otherwise H-covered Si(001)-2×1, with its top two layers of Ge, reaction B2H6(g) → BH3* + BH3(g) (dissociative adsorption) at the two atoms of one dimer (bare Ge and bare Ge), 2.36 nm² supercell
functional: rev-vdW-DF2//r2SCAN+rVV10
remark: not checked against measurements
E_ads of the unreacted molecule (negative = bound): -0.32 eV
energy change on going from the separated reactants to the separated products: 0.84 eV

reaction Ni(EtCp)2(g) + Al(C2H5)3(g) → NiAl(s) + 2 cyclo[C(CHCH3)CHCHCHCH](g) + 3 C2H4(g) + 5/2 H2(g)
functional: optB88-vdW//rev-vdW-DF2
remark: this method missed its lab check, putting depositions too far uphill
reaction energy from total electronic energies: 2.81 eV
reaction free energy ΔG(T = 200 °C, p_i = 1 bar for each gas): -1.42 eV
reaction free energy ΔG(T = 300 °C, p_i = 1 bar for each gas): -2.15 eV
reaction free energy ΔG(T = 400 °C, p_i = 1 bar for each gas): -2.88 eV

AlN in P63mc, In on Al's site at the threading screw (c-type) dislocation, Burgers vector [0001], line along [0001], lowest core structure found, one defect per 10.0 Å of line
functional: dielectric-dependent r2SCAN hybrid on r2SCAN geometries
remark: the same calculation in r2SCAN missed its lab check in Si
defect–dislocation binding energy for q = 0, positive for attraction: 2.12 eV

otherwise clean GaN(10-10), reaction CH3* + H* → CH2* + H2(g) (elimination from an adsorbed fragment; the group's H leaves with the other site's H) at two bonded surface atoms (Ga-CH3 and N-H), 1.32 nm² cell
functional: r2SCAN+rVV10
R(H-H) in the transition-state geometry, new bond: 0.84 Å
d(C–H) at the TS (bond cleaved): 1.79 Å
d(N–H) at the TS (bond cleaved): 1.89 Å
lower bound on ν_imag at the transition state: 605 cm-1

amorphous form of AlOF, reaction Al(NH3)* + 3 F* → Al vacancy + AlF3(NH3)(g) at a top Al atom (originally bonded to 4 F and 2 O), rebuilt surface geometry, in-plane cell area 1.39 nm²
functional: r2SCAN+rVV10
remark: not checked against measurements; a state may be metastable; one site of one small amorphous model
etch product desorption energy: 5.01 eV

complexation equilibrium [TiOCl2(H2O)3] + H⁺ + Cl⁻ ⇌ [TiCl3(OH)(H2O)2] + H2O in aqueous medium
functional: ωB97M-V/SMD//B3LYP-D4 with 12 explicit outer waters
remark: not checked against measurements, and ωB97M-V/SMD's mean absolute error on binding constants is 1.8 log units
log K at 25 °C: -3.2
standard free energy of reaction (ΔG°_r, 25 °C): 18.4 kJ mol⁻¹

RhSi in Pnma, H trapped at a vacancy of Rh, H next to 1 Rh and 1 Si
functional: PBEsol on rescaled r2SCAN geometries
remark: not checked against measurements
binding energy E_b between the vacancy and the H interstitial (zero-point vibrations omitted, positive if binding is favourable): 0.38 eV
trapping energy of interstitial hydrogen at the vacancy (positive if trapping is favourable, including r2SCAN zero-point energy): 0.34 eV

perovskite-type SrTiO3 in which barium replaces 1 of the strontium atoms in 4 formula units, (001) layer, +1% equibiaxial strain, Pm space group, pc axes a ≤ b
functional: LDA
remark: not checked against measurements; for one orientation of the dopants; omits the quantum motion that keeps real SrTiO3 non-polar; includes local shifts around the defects
avg. Ti polar shift ∥ a: 0.082 Å
avg. Ti polar shift ∥ b: 0.081 Å
average Ti polar off-centering along c: 0.000 Å

zinc-blende InAs in F-43m, P on As's site, neutral, 1e20 defects/cm³
functional: HSE06 (partly with r2SCAN force constants) + T-matrix and Boltzmann transport
remark: the same calculation in r2SCAN missed its lab check
average inverse relaxation time for phonon-defect scattering at 0.5 THz (mass term only): 0.0079 ns⁻¹
average inverse relaxation time for phonon-defect scattering at 1 THz (mass term only): 0.16 ns⁻¹
average inverse relaxation time for phonon-defect scattering at 1.5 THz (mass term only): 1.8 ns⁻¹
average inverse relaxation time for phonon-defect scattering at 2 THz (mass term only): 4.6 ns⁻¹

reaction H2* → 2 H* on Si-terminated tetragonal MoSi2(112) precovered with 3.2 CH per nm², supercell area of 1.24 nm²
functional: harmonic transition-state theory on rev-vdW-DF2
remark: this method missed its lab check on clean surfaces' barriers; the surface itself rearranges
log10(k_1/s⁻¹), forward step, T = 200 °C: 4.9
log10(k_1/s⁻¹), forward step, T = 300 °C: 5.8
log10(k_1/s⁻¹), forward step, T = 400 °C: 6.4
log10 of the reverse rate constant in s⁻¹ at 300 °C, per site at unit coverages: -2.6
log10(reaction probability per collision from the gas) at 300 °C, site blocking by the layer ignored: -6.0

gas-phase dissociation AlH(NHtBu)⁺ → AlH⁺ + NHtBu
functional: ωB97M-V//ωB97X-D3(BJ)
remark: not checked against measurements
dissociation energy at 0 K: 4.80 eV

clean Ir(111), C atom (bonded to 3 H and N; one of 2 alike) of intact adsorbed HNMe2, adsorption density 0.98 nm⁻²
functional: r2SCAN on r2SCAN+rVV10 geometries
initial-state Bader charge of C (no core hole): 0.30 e
Bader atomic charge q(C) in the core-hole final state, hole charge counted: -0.81 e
ΔN_Bader of the adsorbate (core-hole state minus ground state, overestimates charge transfer): 0.39

gas-phase reaction SnH3(NEt2) → SnH2 + HNEt2
functional: r2SCAN-D4//PBE0-D3(BJ)
remark: not checked against measurements
ΔH_rxn at 298 K: 69.1 kJ mol⁻¹

amorphous Al2O3 slab terminated by 7.2 F per nm², MoOCl4 adsorbed, surface cell area 1.11 nm²
functional: transition-state theory on r2SCAN+rVV10
remark: not checked against measurements; includes a rearrangement of the surface; one patch of a glass that a learned potential made; the slab has a lower form
Arrhenius activation energy of molecular desorption at 250 °C: 1.15 eV
log10(A_des / s⁻¹) for molecular desorption at 250 °C: 17.2
log10 of the first-order rate constant for molecular desorption in s⁻¹ at 150 °C: 3.5
log10 of the first-order rate constant for molecular desorption in s⁻¹ at 250 °C: 6.2
log10 of the first-order rate constant for molecular desorption in s⁻¹ at 350 °C: 7.9
log10 of the first-order rate constant for molecular desorption in s⁻¹ at 450 °C: 9.2

bare, unpassivated NiSi(010) (space group No. 62, Pnma setting, b shortest), surface Ni atom (bonded to 4 Si, and to 2 C of the adsorbate; 0.3 Å above the adsorbate-free surface's top heavy atom) beside intact adsorbed thiophene, adsorption density 0.89 nm⁻²
functional: r2SCAN on r2SCAN+rVV10 geometries
remark: the thin slab distorts; the surface is metastable, as it has a lower form
initial-state Bader charge of Ni (no core hole): -0.28 e
Bader atomic charge q(Ni) in the core-hole final state, hole charge counted: 0.03 e

gas-phase dissociative ionization e⁻ + SiMeBr3 → SiBr3 + CH3⁺ + 2 e⁻
functional: CCSD(T)//ωB97X-D3(BJ)
remark: not checked against measurements
0 K thermochemical threshold energy: 13.66 eV

BBB(a) → B2(a) + B(a) on the Si-terminated (112) face of the tetragonal polymorph of WSi2
functional: optB88-vdW//rev-vdW-DF2
remark: the same calculation in rev-vdW-DF2 missed its lab check; the surface itself rearranges; a lower path, on which other bonds change too, may exist; only an estimate, as no saddle converged
forward activation barrier from the adsorbed reactant: 1.07 eV

cubic ruthenium monosilicide in #221, oxygen interstitial defect, lowest-energy site, O referenced to H2O with H2 as by-product
functional: r2SCAN+rVV10 on rescaled r2SCAN geometries
remark: not checked against measurements
energy of solution ΔE_sol (ZPE not included): 4.13 eV
solution energy including r2SCAN zero-point energy: 3.90 eV

gaseous chlorodimethylaluminium dimer ([AlMe2Cl]2), Cl atom (bonded to 2 Al; one of 2 alike), isolated molecular species
functional: r2SCAN on r2SCAN+rVV10 geometries
initial-state Bader charge of Cl (no core hole): -0.85 e
Bader atomic charge q(Cl) in the core-hole final state, hole charge counted: -0.05 e

α-cristobalite SiO2(101) with 4.9 Si-H per nm², etch step (*O)3SiH + HF(g) + HF(g) → (*O)2SiHF + *OH + HF(g) (HF breaking the Si-O back bond, with a second HF as the proton's relay), cell area 1.63 nm²
functional: transition-state theory on RPBE//r2SCAN+rVV10
remark: r2SCAN+rVV10 missed its lab check on barriers
log₁₀ of the surface reaction rate constant k (s⁻¹) from the adsorbed state at 25 °C: -4.7

hexagonal elemental ruthenium in #194, N_i migration, fastest diffusion direction [001], 1 bar N2, dilute limit assumed, compound formation neglected
functional: r2SCAN+rVV10 + harmonic transition-state theory on rescaled r2SCAN geometries and vibrations
remark: the same calculation in r2SCAN missed its lab check on diffusivities
common logarithm of the permeability coefficient in atoms per metre per second at 100 °C: -19.6
common logarithm of the permeability coefficient in atoms per metre per second at 400 °C: -2.9
common logarithm of the permeability coefficient in atoms per metre per second at 800 °C: 4.9

gas-phase reaction Cr(C2H4)(CO)5 → Cr(CO)5 + C2H4
functional: PBE0-D3(BJ)
remark: this method missed its lab check
bond dissociation enthalpy at 298 K: 116.2 kJ mol⁻¹
reaction entropy at a temperature of 298 K and a pressure of 1 bar: 164 J/(mol K)

amorphous indium gallium zinc oxide with an atomic ratio of In:Ga:Zn = 4:2:3, Ga atom (bonded to 5 O; to 4 O without the defect; 3.52 Å from the defect) at an O vacancy holding two H (charge +2; as one H on metal and a hydroxyl; the missing O was bonded to 4 In; nearest metals In at 2.1 Å, In at 2.3 Å, In at 2.6 Å, In at 2.6 Å and In at 3.3 Å)
functional: r²SCAN
remark: such values missed their lab check; a learned potential made the glass
⁷¹Ga quadrupolar coupling constant C_Q: -22.4 MHz
electric field gradient asymmetry parameter: 0.59

supported Al_6 cluster on bare TiN(100), prior to any reaction with the substrate
functional: PBEsol
remark: the same calculation in r2SCAN+rVV10 missed its lab check
energy of the heaped or upright form less the flat-lying form: 0.71 eV

TiO2 (anatase, (101) surface, no adsorbates), ordered monolayer of the carboxylic acid C13H26O2 (R-COOH → RCOO* + H*, R = dodecyl, H* on a surface anion)
functional: rev-vdW-DF2
remark: this kind of calculation missed its lab check
surface coverage that minimizes the energy per molecule (out of 2.58, 3.45 and 5.17): 3.45 molecules/nm²

amorphous indium gallium zinc oxide with an atomic ratio of In:Ga:Zn = 1:4:1, O atom (bonded to 1 In and 2 Ga at 1.85 to 2.14 Å), defect-free quenched configuration #1
functional: r2SCAN with semicore states
remark: such values missed their lab check; a learned potential made the glass
oxygen-17 quadrupolar coupling C_Q: 5.82 MHz

magnesium monoxide, rhodium-on-magnesium substitution, +1 charge state, 1 × 10²⁰ defects per cm³, excluding phonon scattering by free carriers
functional: HSE06 (partly with r2SCAN force constants) + T-matrix and Boltzmann transport
remark: the same calculation in r2SCAN missed its lab check on dopants that give free carriers; the defect's scattering is probably a little low
mean phonon-defect scattering rate τ⁻¹ at a frequency of 2 THz: 0.98 ns⁻¹
mean phonon-defect scattering rate τ⁻¹ at a frequency of 3 THz: 5.3 ns⁻¹
mean phonon-defect scattering rate τ⁻¹ at a frequency of 4 THz: 21 ns⁻¹
mean phonon-defect scattering rate τ⁻¹ at a frequency of 6 THz: 120 ns⁻¹
mean phonon-defect scattering rate τ⁻¹ at a frequency of 8 THz: 63 ns⁻¹
mean phonon-defect scattering rate τ⁻¹ at a frequency of 12 THz: 97 ns⁻¹

isolated neutral Ar–Ba diatomic system, lowest state found, referenced to the free atoms
functional: scalar-relativistic Hartree-Fock
remark: not checked against measurements
pair interaction energy at an interatomic distance of 2 Å: 8.152 eV
pair interaction energy at an interatomic distance of 2.2 Å: 4.394 eV
pair interaction energy at an interatomic distance of 2.4 Å: 2.391 eV
pair interaction energy at an interatomic distance of 2.6 Å: 1.349 eV
pair interaction energy at an interatomic distance of 2.8 Å: 0.816 eV
pair interaction energy at an interatomic distance of 3 Å: 0.541 eV

elemental silicon, manganese substitutional
functional: DD-RSH-CAM
remark: less sure for a partly filled d or f shell; a charge may not be stable; this method missed its lab check
(+/0) charge transition level above the VBM: 0.11 eV
(+/0) charge transition level below the CBM: 0.97 eV
experimental value: Si (Fd-3m): defect level above the valence band 0.34 eV (for Mn, donor 0/+, substitutional), defect level below the conduction band 0.43 eV (for Mn, donor)

aqueous equilibrium [Zr(OH)(H2O)6]³⁺ + H2O ⇌ [Zr(OH)2(H2O)6]²⁺ + H⁺
functional: r2SCAN-D4/SMD//B3LYP-D4 with no outer waters and a literature proton hydration energy
remark: the same calculation in ωB97M-V/SMD missed its lab check; the method's mean absolute error on like measurements is 4.0 log units
−log K_a at 25 °C: -4.4

HfO2:Sn (Pca2₁, Sn on 6.25% of cation sites), biaxially strained (+2%) (001) film, one Hf30Sn2O64 special quasi-random supercell, monodomain state, direction 1 the long axis and direction 3 the polar axis, with P measured from fluorite
functional: PBEsol
remark: not checked against measurements
elastic modulus C11: 211 GPa
elastic modulus C22: 357 GPa
elastic modulus C33: 344 GPa
elastic modulus C23: 103 GPa
elastic modulus C13: 52 GPa
elastic modulus C12: 61 GPa

slab model of the orthorhombic Pca21 Hf0.5Zr0.5O2 (011) surface (free-standing, 8 cation layers), c-axis polarization, plane-by-plane Hf/Zr alternation, top and bottom each with 2 × (2 F in place of one O) per 37 Å² cell
functional: r2SCAN+rVV10
remark: not checked against measurements
cation-plane spacing d(7–8), numbered inwards from the face at the positive end of the polarisation: 1.764 Å